{"formula": "reaction Al(C2H5)3(g) + 1/3 [CuI]3(g) → Cu(s) + Al(C2H5)2I(g) + 1/2 C2H4(g) + 1/2 C2H6(g)", "xc": "optB88-vdW//rev-vdW-DF2", "remark": "this method missed its lab check, putting depositions too far uphill", "ΔG at 200 °C with each gas at 1 bar [eV]": -1.25, "ΔG at 300 °C with each gas at 1 bar [eV]": -1.32, "ΔG at 400 °C with each gas at 1 bar [eV]": -1.39}
{"formula": "HfSiO4", "sg": "I41/amd, No. 141", "case": "Sc on the Hf site (Sc_{Hf}), net magnetization 2 μB (q = +1), 1 μB (q = 0)", "xc": "HISS", "remark": "the same atoms are lower as another defect; a real capture probably passes through an excited state; from an extrapolated curve; such barriers missed their lab check, and real ones can be far lower", "Marcus activation energy for hole capture by the defect in charge state 0 [eV]": 0.11}
{"formula": "α-cristobalite SiO2(101) with 4.9 single silanols per nm²", "case": "adsorbed product of the step Cr(CO)6 → Cr(CO)5* + CO, coverage 0.61 per nm²", "xc": "r²SCAN on r²SCAN+rVV10 geometries", "remark": "the product may have lower forms", "vacuum level (VL) shift due to the adsorbate, referenced to the adsorbate-free surface [eV]": 0.32}
{"formula": "unsupported (211) nanosheet comprising 5 cationic layers of antipolar Pbca-ZrO2", "case": "Miller indices referred to a 10.1 × 5.3 × 5.1 Å cell, NH substituted for O, 4 per 91 Å² surface cell on each side", "xc": "r²SCAN+rVV10", "remark": "not checked against measurements", "specific surface energy (mean of both faces, relative to the crystal and free NH3 and H2O at 0 K) [J m⁻²]": 2.2, "total energy referenced to the monoclinic (P21/c) bulk crystal and isolated NH3 and H2O at T = 0 K [meV per cation]": 658.0, "E(parent bulk) − E(monoclinic P21/c bulk) [meV per cation]": 21.0, "energy of reaction of the bare film with NH3 to release H2O, per O replaced by NH (exothermic if negative) [eV]": 1.075}
{"formula": "clean anatase TiO2(101) surface", "case": "ordered monolayer of the alcohol C10H5F17O (R-OH → RO* + H*, R = 1H,1H,2H,2H-perfluorodecyl, H* on a surface anion), 2.58 molecules/nm², 1 per cell", "xc": "rev-vdW-DF2", "remark": "this kind of calculation missed its lab check; protons moved, so the layer isn't quite the equation's product", "adlayer thickness from the outermost atom of the uncoated surface to that of the adsorbates, disregarding hydrogen [Å]": 10.1}
{"formula": "NiSi2", "case": "B-steps, running along a close-packed direction with triangular microfacets, on the (111) surface, CaF2-type, no reconstruction, step one layer high", "xc": "LDA on rescaled PBEsol geometries", "remark": "not checked against measurements; not converged with the slab's thickness or the k-mesh; not resolved from the numerical error", "inverse-square step repulsion constant A (A/w² contribution to the step energy per length at separation w) [meV Å]": 252}
{"formula": "bare tetragonal SrTiO3(001), TiO2-ended", "case": "ordered monolayer of the sulfonic acid C8H18O3S (R-SO3H → RSO3* + H*, R = octyl, H* on a surface anion)", "xc": "r²SCAN+rVV10 on rev-vdW-DF2 geometries", "remark": "this kind of calculation missed its lab check", "SAM packing density with the lowest energy per adsorbate (2.2 vs 3.3 vs 4.95) [molecules/nm²]": 3.30}
{"formula": "uncovered (10-10) surface of hexagonal wurtzite-type ZnO", "case": "ordered monolayer of the phosphonic acid C12H11O3P (R-PO(OH)2 → RPO3H* + H*, R = biphenyl-4-yl, H* on a surface anion), 2.39 molecules/nm², 2 per cell", "xc": "optB88-vdW on rev-vdW-DF2 geometries", "remark": "this kind of calculation missed its lab check; such changes were mostly too negative; protons moved, so the layer isn't quite the equation's product", "ΔΦ (vacuum level shift, no band bending) [eV]": -0.10}
{"formula": "hexacarbonyl(tert-butylacetylene)dicobalt adsorbed on pristine Ti(0001)", "case": "adsorbed as the whole molecule, 0.84 per square nanometre", "xc": "r²SCAN+rVV10", "remark": "partly dissociated, with a bond stretched by over 18%; may include a change of the slab's magnetic state; the slab's magnetism is unchecked; the slab's magnetism is probably much exaggerated; at best metastable, as a reacted form is lower in r2SCAN+rVV10", "ΔΦ [eV]": 0.43, "absolute Hirshfeld spin moment of the adsorbate [μ_B]": 0.18}
{"formula": "In-Ga-Zn oxide (amorphous, 1:3:6 metal atomic ratio)", "case": "Zn atom (bonded to 4 O at 1.86 to 2.25 Å), melt-quench model no. 8, without defects", "xc": "LAK on r²SCAN geometries", "remark": "such values missed their lab check; a learned potential made the glass; the sign means little, as η is near 1", "⁶⁷Zn quadrupole coupling C_Q (eQV_zz/h) [MHz]": 34.9}
{"formula": "Mo", "sg": "Im-3m, No. 229", "case": "ordered alloy formed by replacing 1 out of every 16 Mo atoms with Cd, neutral Mo15Cd supercell, space group Pm-3m, uniaxial tension along [100], transverse stresses relaxed", "xc": "r²SCAN", "energy relative to the unstrained structure at 1% tensile strain [meV atom⁻¹]": 1.6, "energy relative to the unstrained structure at 2.5% tensile strain [meV atom⁻¹]": 9.5, "energy relative to the unstrained structure at 5% tensile strain [meV atom⁻¹]": 35.8, "energy relative to the unstrained structure at 7.5% tensile strain [meV atom⁻¹]": 75.2, "energy relative to the unstrained structure at 10% tensile strain [meV atom⁻¹]": 124.0, "energy relative to the unstrained structure at 11.2% tensile strain [meV atom⁻¹]": 150.4}
{"formula": "O-doped 4H-SiC (P6₃mc, 1.3×10²¹ cm⁻³, 2.78% of Si sites substituted)", "case": "ordered neutral dopants, h site next to 4 C, undoped-host r2SCAN lattice, site symmetry Cs, no SOC", "xc": "LAK on r²SCAN geometries", "remark": "not checked against measurements; another form is close in energy, and other methods may prefer it", "calculated mean position of the second-lowest minority-spin-channel impurity band within the gap with respect to the valence-band top [eV]": 2.81, "calculated second-lowest minority-spin in-gap impurity band bottom relative to the VBM [eV]": 2.53, "calculated top of the second-lowest in-gap impurity band (minority spin) vs. VBM [eV]": 3.15, "filling of the second-lowest spin-minority impurity band within the gap [%]": 0.0, "oxygen fraction of the 2nd-lowest minority-spin impurity band in the gap [%]": 10, "contribution from atoms neighbouring the O impurity to the second-lowest-lying minority-spin defect band in the gap [%]": 51}
{"formula": "single iridium adatom at the B-type step edge, with its triangular microfacet, on silver (111)", "xc": "transition-state theory on r²SCAN+rVV10", "remark": "this method missed its lab check on barriers; the adatom is metastable, as it's lower once it enters or rearranges the surface; functionals disagree on its spin", "step-down hop rate per path at 25 °C [s⁻¹]": 27, "step-down hop rate per path at 100 °C [s⁻¹]": 4000, "step-down hop rate per path at 250 °C [s⁻¹]": 1.2e+06, "step-down hop rate per path at 400 °C [s⁻¹]": 2.9e+07}
{"formula": "gaseous Ga(OH)(Me-amd)2", "case": "name: bis(N,N'-dimethylacetamidinato)(hydroxo)gallium", "xc": "ωB97M-V//ωB97X-D3(BJ)", "cation energy change on optimisation from the neutral molecule's geometry [eV]": -0.44}
{"formula": "H in place of one Al atom 5.8 Å below the Al-terminated RuAl(100) surface", "case": "H sits at the side of the vacancy, whose formation is included", "xc": "RPBE on rescaled rev-vdW-DF2 geometries", "remark": "the same calculation in rev-vdW-DF2 missed its lab check on pure metals", "ΔE_sub for H replacing Al, gas-phase ½ H2 and solid Al references [eV]": 3.94}
{"formula": "the reaction Si3H8* → SiH3SiH2SiH2* + H* on Si-terminated CoSi2(111) precovered with 1.8 PF3 per nm²", "case": "1.12 nm² cell", "xc": "r²SCAN+rVV10//rev-vdW-DF2", "remark": "the same calculation in rev-vdW-DF2 missed its lab check on clean surfaces' barriers; the clean surface's value is doubtful; it binds differently on the clean surface", "change in transition-state energy from the clean surface, with both energies relative to the gas [eV]": 0.10}
{"formula": "o-HfO2", "sg": "Pca21, No. 29", "case": "Zr on the Hf site neighboring Ta on the Hf site (Zr_{Hf}–Ta_{Hf}), charge -1, spin 1, about C1 symmetry, nucleus: Ta with 7 O at 2.12 to 2.30 Å, part of the defect and with the most spin", "xc": "DD-PBE0 on HSE06 geometries", "remark": "transition-metal guests' couplings missed their lab check; much of the isotropic part may be the PAW potential's error; the PAW potential made test molecules' isotropic parts too large; the electron may be partly the host's own; the orbital term is left out, and may be large; the isotropic part lacks core polarization", "¹⁸¹Ta isotropic hyperfine constant a [MHz]": -505}
{"formula": "clean AlN(10-10) surface", "case": "ordered monolayer of the sulfonic acid C6H6O3S (R-SO3H → RSO3* + H*, R = phenyl, H* on a surface anion), 4.32 molecules/nm², 2 per cell", "xc": "BEEF-vdW on rev-vdW-DF2 geometries", "remark": "this kind of calculation missed its lab check; such changes were mostly too negative", "ΔΦ (vacuum level shift, no band bending) [eV]": -1.30}
{"formula": "β-Si3N4", "sg": "P63/m, No. 176", "case": "Pd on the Si site (Pd_{Si}), charge 0, spin 1, about C1 symmetry, nucleus: Si with 4 N at 1.68 to 1.74 Å, 3.07 Å from the atom with the most spin", "xc": "r²SCAN on HSE06 geometries", "remark": "the ground state is unsure; the isotropic part lacks core polarization", "A_iso(²⁹Si) [MHz]": 2.48, "axial spin-dipolar term b of the ²⁹Si A-tensor (A∥ = a_iso + 2b) [MHz]": -0.53}
{"formula": "a single Zn adatom at a B step (with a triangular microfacet) of Al(111)", "xc": "transition-state theory on PBEsol with r²SCAN+rVV10's prefactor", "remark": "the same calculation in r2SCAN+rVV10 missed its lab check on barriers; the prefactor is assumed, and may be tenfold off; only a scale, as the barrier is under 3 kT", "exchange-mediated step-descent rate per path, 25 °C [s⁻¹]": 1.3e+12, "exchange-mediated step-descent rate per path, 100 °C [s⁻¹]": 1.4e+12, "exchange-mediated step-descent rate per path, 250 °C [s⁻¹]": 1.5e+12, "exchange-mediated step-descent rate per path, 400 °C [s⁻¹]": 1.6e+12}
{"formula": "bare W(110)", "case": "ordered monolayer of the phosphonic acid C6H2F5O3P (R-PO(OH)2 → RPO3H* + ½ H2, R = pentafluorophenyl), 2.83 molecules per nm², 1 per cell", "xc": "r²SCAN+rVV10 on rev-vdW-DF2 geometries", "remark": "not checked against measurements", "energy change per molecule on reaction of the gas with the uncoated surface (negative if energy is released) [eV]": -3.13, "work function of the bare surface [eV]": 5.02}
{"formula": "an O vacancy near the interface of amorphous ZrO2 on amorphous SiO2", "case": "0.3 Å into the amorphous ZrO2 from interface 1", "xc": "HSE", "remark": "one site in one model; the glass itself may hold the carrier; this method missed its lab check", "(0/-1) charge transition level above the a-ZrO2 VBM [eV]": 4.71, "(-1/-2) charge transition level above the a-ZrO2 VBM [eV]": 4.77}
{"formula": "gaseous BH2", "case": "name: boron dihydride", "xc": "binary-encounter-Bethe (BEB) theory on G0W0 levels//ωB97X-D3(BJ)", "remark": "not checked against measurements", "electron energy at the ionization cross section maximum [eV]": 62}
{"formula": "rock-salt MgO with 2 Ge for Mg and 2 Mg vacancies per 16 formula units", "case": "lowest-energy configuration found, zero stress, space group P4mm, pseudocubic axes with a ≤ b ≤ c", "xc": "PBEsol on r²SCAN+rVV10 geometries", "remark": "not checked against measurements", "⟨Z*aa⟩ of O [e]": -2.03, "bb component of the Born effective charge tensor averaged over O sites [e]": -1.90, "average dynamical effective charge of oxygen in the c direction [e]": -1.90}
{"formula": "amorphous ternary oxide containing indium and gallium in a mole ratio of 1 to 2", "case": "Ga atom (bonded to 5 O at 1.89 to 2.10 Å), melt-quench model no. 8, without defects", "xc": "LAK on r²SCAN geometries", "remark": "such values missed their lab check; a learned potential made the glass", "⁷¹Ga QCC (C_Q) [MHz]": 22.0}
{"formula": "rock-salt MgO with 8 Zn for Mg in 16 formula units", "case": "one quasi-random cell, stress-free, space group P1, pseudocubic axes a ≤ b ≤ c", "xc": "PBEsol on r²SCAN+rVV10 geometries", "remark": "not checked against measurements", "⟨Z*aa⟩ of O [e]": -2.17, "bb component of the Born effective charge tensor averaged over O sites [e]": -2.17, "average dynamical effective charge of oxygen in the c direction [e]": -2.17}
{"formula": "reaction Hf(CH3O)(MeCp)2(CH3)(NH2)* + H* → Hf(CH3O)(MeCp)2(NH2)* + CH4* on Hf/N-terminated HfN(100)", "xc": "optB88-vdW//rev-vdW-DF2", "remark": "this method puts whole depositions too far uphill", "ΔE_rxn (species adsorbed separately) [eV]": -0.80}
{"formula": "wurtzite Al0.67Sc0.33N(0001) capacitor with short-circuited Mo(110) electrodes", "case": "8 cation planes thick, ordered alloy with zigzag chains of the rarer cation, bcc Mo strained to fit the film, abrupt single-domain model, with Hf in place of all the outermost cations at its top interface, at the bottom electrode", "xc": "TASK on r²SCAN+rVV10 geometries", "remark": "the same calculation in r2SCAN+rVV10 missed its lab check; includes any change in the interface's bonding", "change in electron barrier height on polarisation reversal (pointing away from the electrode minus towards it) [eV]": -0.58}
{"formula": "Si(100)-(2×1) surface made up of H–Si–Si–OH dimers with all OH groups on one side of the row", "case": "band of the bend of OH bonded to Si (mixed with the Si-O stretch of OH bonded to Si; motion of the slab's own bonds; one mode per cell) at the reacting site after the step O-H* + O-MoO2Cl* → (O)2MoO2* + HCl (earlier: MoO2Cl2 binds at O-H and loses Cl as HCl), 1.2 nm² surface cell", "xc": "GGA-PBEsol", "remark": "not checked against measurements; the product may have lower forms", "per-cell infrared absorption intensity for light polarized normal to the surface [km/mol]": 8.4}
{"formula": "polar orthorhombic (Pca21) ZrO2 with Sn on 6.25% of the cation sites", "case": "(111) film at 0% biaxial strain, one quasi-random Zr30Sn2O64 cell", "xc": "r²SCAN", "remark": "not checked against measurements", "average clamped static dielectric constant": 25.8, "out-of-plane static relative permittivity of the film, strain-clamped": 25.2, "orientationally averaged ε∞": 5.00, "ε11^S (static, a = long axis)": 21.1, "static relative permittivity εr along the b axis at constant strain": 27.5, "static dielectric tensor component ε33 at fixed strain, with 3 along the polar axis c": 28.9}
{"formula": "Ag_i in Si-rich a-SiN:H with 13 at.% H", "case": "energetically preferred site of each cell, arithmetic mean over cells", "xc": "r²SCAN+rVV10 on r²SCAN geometries", "remark": "not checked against measurements; the glass is a bond-switching model; charge or spin leaves the guest in some cells; inside a band", "(2+/+) charge transition level above the VBM [eV]": -0.34}
{"formula": "CuAu-type In0.5Ga0.5As", "case": "Fe on the Ga site (Fe_{Ga}), net magnetization 5 μB (q = 0), 4 μB (q = -1)", "xc": "HSE", "remark": "such barriers missed their lab check, and real ones can be far lower", "classical electron capture barrier at charge 0 from the configuration coordinate diagram [eV]": 0.28, "Eb (Marcus), electron capture, q = 0 [eV]": 0.29, "classical hole capture barrier at charge -1 from the configuration coordinate diagram [eV]": 0.04, "Marcus activation energy for hole capture by the defect in charge state -1 [eV]": 0.04}